Simulation summary

* decomposition of chemisorbed or physisorbed HN(CH₃)₂ to surface-bound N(CH₃)₂ and H on Si/Ti-terminated Ti₅Si₃(0001): RPBE//rev-vdW-DF2 (remark: the program warned about an electronic state) barrier height from the adsorbed reactant to the transition state 0.84 eV, apparent activation barrier, referenced to the gas-phase reactant 0.16 eV
* Mo(CH₃)F₅* → MoF₅* + CH₃* on Mo(111): RPBE//rev-vdW-DF2 (remark: a lower path, on which other bonds change too, may exist; only an estimate, as no saddle converged) barrier height from the adsorbed reactant to the transition state 1.09 eV
* the reaction CCF2* → CF2* + C* on Rh(100): rev-vdW-DF2 (remark: this method missed its lab check) barrier height from the adsorbed reactant to the transition state 0.99 eV
* reaction Ti(CH3)2Cp2* → Ti(CH3)2(Cp)* + (Cp)* on Si-terminated C54-TiSi2(111) precovered with 2.8 (Cp) per nm², 1.82 nm² cell: rev-vdW-DF2 (remark: this method missed its lab check on clean surfaces' barriers) barrier height from the adsorbed reactant to the transition state 2.18 eV, apparent activation barrier, referenced to the gas-phase reactant 1.43 eV, difference in gas-referenced transition-state energy between the covered and clean surfaces (covered − clean) 0.96 eV
* PtF₄(ads) → PtF₃(ads) + F(ads) on Si-terminated PtSi(011), axes b < a < c, at an Pt precoverage of 12.7 nm⁻², 1.58 nm² cell: rev-vdW-DF2 (remark: this method missed its lab check on clean surfaces' barriers; the surface itself rearranges; the layer rearranges into a lower form than its reference; an adsorbed state may be short-lived; the layer has a lower arrangement that the search missed; counts from the reactant's rearranged layer; the top may be too high, as its layer is in a higher form than the reactant's; the layer is metastable) barrier height from the adsorbed reactant to the transition state 0.18 eV
* reaction SiHCl3* → SiHCl2* + Cl* on Si-terminated MnP-type RhSi(011) (axes b < a < c) precovered with 7.6 Cl per nm², 1.58 nm² cell: RPBE//rev-vdW-DF2 (remark: the layer rearranges into a higher form than its reference, and a lower one may exist; the reactant is unbound in this method, so this means little) barrier height from the adsorbed reactant to the transition state 3.40 eV
* surface reaction Si₂Cl₆* → SiCl₂SiCl₃* + Cl* over Si-terminated CoSi₂(111) with a preadsorbed cyclopentadienyl density of 3.4 per nm², 1.49 nm² cell: RPBE//rev-vdW-DF2 (remark: the surface itself rearranges; the search may have missed a lower arrangement of the layer; the barrier may be too low, as DFT didn't follow the whole path; the reactant is unbound in this method, so this means little) barrier height from the adsorbed reactant to the transition state 1.56 eV
* the reaction C2H5* → CH3* + CH2* on Si-terminated HfSi(210) (axes b < c < a): RPBE//rev-vdW-DF2 barrier height from the adsorbed reactant to the transition state 1.52 eV
* CH₃CH(CH₃)O* → CH₃C(CH₃)O* + H* on Pt(111): optB88-vdW//rev-vdW-DF2 (remark: the same calculation in rev-vdW-DF2 missed its lab check) barrier height from the adsorbed reactant to the transition state 0.23 eV
* reaction Al(iPr-amd)* → Al* + iPr-amd* on Al-terminated NiAl(100), iPr-amd: N,N'-diisopropylacetamidinate: rev-vdW-DF2 (remark: this method missed its lab check) barrier height from the adsorbed reactant to the transition state 0.63 eV
* reaction Al(N(CH3)2)(dmap)* → Al(N(CH3)2)* + dmap* on Al-terminated Ni2Al3(10-11), dmap: 1-dimethylamino-2-propoxide: optB88-vdW//rev-vdW-DF2 (remark: the same calculation in rev-vdW-DF2 missed its lab check) barrier height from the adsorbed reactant to the transition state 1.92 eV
* the reaction Si3H8* → SiH3SiH2* + SiH3* on Si-terminated TaSi2(10-12) precovered with 11.8 Si per nm², 1.53 nm² cell: RPBE//rev-vdW-DF2 (remark: the reactant is unbound in this method, so this means little) barrier height from the adsorbed reactant to the transition state 1.21 eV